Task: estimate the r2SCAN+rVV10 result for Cs$_2$EuI$_2$Cl$_2$ (space group I4/mmm).
Answer: mean Cs Bader volume 40.8 Å3, mean Eu Bader volume 20.1 Å3, mean I Bader volume 60.5 Å3 and mean Cl Bader volume 34.0 Å3

Task: estimate the r2SCAN+rVV10 result for 2H-tungsten(IV) selenide.
Answer: mean W Bader volume 14.2 Å3 and mean Se Bader volume 23.9 Å3

Task: estimate the r2SCAN+rVV10 result for Ta2PtS6 (space group C2/m).
Answer: mean Pt Bader volume 18.9 Å3, mean Ta Bader volume 11.6 Å3 and mean S Bader volume 22.2 Å3

Q: What does r2SCAN meta-GGA give for Ti$_3$V$_2$Si$_3$ (space group P6$_3$/mcm)?
A: The mean Ti Bader volume is 11.6 Å3, the mean V Bader volume is 10.5 Å3 and the mean Si Bader volume is 19.5 Å3.

Q: What does r2SCAN+rVV10 give for CoPt$_3$O$_8$ (space group R-3m)?
A: The mean Co Bader volume is 7.2 Å3, the mean Pt Bader volume is 12.9 Å3 and the mean O Bader volume is 11.3 Å3.

Task: estimate the r2SCAN meta-GGA result for Mg$_5$Pd$_3$ (space group I4/mcm).
Answer: mean Mg Bader volume 6.6 Å3 and mean Pd Bader volume 35.9 Å3

Task: estimate the r2SCAN meta-GGA result for CaMg$_{30}$HfO$_{32}$ (space group P4/mmm).
Answer: mean Ca Bader volume 9.8 Å3, mean Mg Bader volume 4.6 Å3, mean Hf Bader volume 12.5 Å3 and mean O Bader volume 14.3 Å3

Task: estimate the r2SCAN meta-GGA result for SrCu2Sb2 (space group P4/nmm).
Answer: mean Sr Bader volume 19.5 Å3, mean Cu Bader volume 16.7 Å3 and mean Sb Bader volume 29.6 Å3